Computed values

V_O+N near the a-Al2O3/ZnO(11-20) interface, located in ZnO, interface 1 at a distance of 0.5 Å / TASK (remark: one site in one model; shallow levels aren't counted; includes a wider rearrangement of the stack; a charge that is stable in HSE06 wasn't tried in r2SCAN) / stable charge with the Fermi level at the VBM of ZnO: 3 e / stable charge with the Fermi level at the CBM of ZnO: -1 e